DFT results

Y3SeO7 (space group C2221) by r²SCAN -> interband contribution to ε2 at 3 eV 0.97, interband contribution to ε2 at 5 eV 1.5
Sc4Mg2Zr (space group Cmmm) by r²SCAN -> average volume per atom 24.5 Å³/atom
Cu8GaAl2 (space group C2/m) by r²SCAN -> reflectance at 450 nm 56 %, reflectance at 550 nm 56 %, reflectance at 633 nm 68 %, reflectance at 650 nm 72 %
BaAl2Si3O4N4 (space group Cmc21) by r²SCAN -> electron effective mass mn* (density of states) 0.59 m0, effective conduction band density of states (300 K) 1.1e+19 cm⁻³, energy separation between the two lowest conduction bands 1.19 eV, effective mass of holes 3.0 m0, hole DOS effective mass 5.7 m0, hole effective density of states (Nv) at 300 K 3.5e+20 cm⁻³
Cs4K3NaCl8 (space group R-3m) by r²SCAN+rVV10 -> electron band mass 0.45 m0
Tl2ZrBr6 (space group R-3) by HSE -> computed smallest direct band-gap energy Eg,dir 3.61 eV, computed Eg^SOC 3.48 eV, computed SOC-corrected minimum direct gap 3.54 eV
Sc3ZrCu2 (space group P4/mmm) by r²SCAN -> bulk modulus 81.5 GPa
RbMgInP2 (space group C2/m) by r²SCAN + spin-orbit coupling -> valence-band spin-splitting energy 0.00 meV, valence-band spin-splitting constant 0.00 eV Å, spin splitting of the conduction band 0.00 meV, conduction-band spin-splitting constant α 0.00 eV Å
MgAu5As (space group P4/mmm) by r²SCAN -> real permittivity ε′ at 633 nm -16, dielectric loss factor ε″ at 633 nm wavelength 12
wendwilsonite (Ca2Mg(AsO4)2·2H2O) by r²SCAN -> electron m* at 2° relative to [101] 0.47 m0, electron m* at 3° relative to [10−1] 0.48 m0, electron m* (∥ b) 0.50 m0
VW3(PO4)6 (space group P1) by HSE -> computed band-gap energy 1.52 eV
CaCoN3 (space group Pmma) by r²SCAN -> electronic DOS at the Fermi energy 0.27 per eV per atom
Na3AlAs2 (space group Ibam) by r²SCAN + spin-orbit coupling -> valence-band spin-splitting energy 0.00 meV, valence-band spin-splitting constant 0.00 eV Å, spin splitting of the conduction band 0.00 meV, conduction-band spin-splitting constant α 0.00 eV Å
KLiBeH4 (space group P21/m) by r²SCAN -> energy above the convex hull 10 meV/atom, cohesive energy 2.58 eV per atom, theoretical density 1.25 g cm⁻³
Pt4B (space group P4/nmm) by r²SCAN -> interband contribution to ε2 at 0.5 eV 112, interband contribution to ε2 at 0.75 eV 56, interband contribution to ε2 at 1 eV 40, interband contribution to ε2 at 1.25 eV 32, interband contribution to ε2 at 1.5 eV 25, interband contribution to ε2 at 2 eV 19
Y2Au4InAl3 (space group P-4m2) by r²SCAN (remark: metallic, and in good metals electrons carry most of the heat) -> ratio of bulk to shear moduli (K/G) 3.37, speed of longitudinal sound waves 3.97 km/s, transverse acoustic velocity 1.83 km/s, mean sound velocity vm 2.06 km/s, Debye temperature θD 225 K, κph,min 0.57 W/m-K
CsEuCr2O8 (space group P-3m1) by r²SCAN -> magnetization 0.29 T
C8H20N4P2S2 (space group P21/c) by r²SCAN+rVV10 -> electron effective mass mn* (density of states) 6.0 m0, effective conduction band density of states (300 K) 3.7e+20 cm⁻³, energy separation between the two lowest conduction bands 0.00 eV, effective mass of holes 7.1 m0, hole DOS effective mass 7.1 m0, hole effective density of states (Nv) at 300 K 4.8e+20 cm⁻³
V4MnRh5 (space group P4/mmm) by r²SCAN -> V 3d contribution to N(EF) in states per eV per V atom 1.20, Mn 3d contribution to N(EF) in states per eV per Mn atom 0.30, Rh 4d contribution to N(EF) in states per eV per Rh atom 0.40
CuMn2O5 (space group Cc) by r²SCAN+U -> formation energy per atom -1.53 eV per atom
LaPdGa6 (space group P4/mmm) by r²SCAN -> interband contribution to ε2 at 0.5 eV 87, interband contribution to ε2 at 0.75 eV 54, interband contribution to ε2 at 1 eV 36, interband contribution to ε2 at 1.25 eV 29, interband contribution to ε2 at 1.5 eV 20, interband contribution to ε2 at 2 eV 23
Sr2LaCoMnO7 (space group Cm) by r²SCAN+U -> absolute value of eQV_zz/h at the cobalt nucleus 121 MHz, frequency of the uppermost Co NQR line 25.8 MHz
MgPdPt (space group P63/mmc) by r²SCAN -> average interband ε₂ between 800 and 2500 nm 37
pectolite (NaCa2Si3O8(OH)) by HSE -> computed smallest direct band-gap energy Eg,dir 6.79 eV, computed Eg^SOC 6.76 eV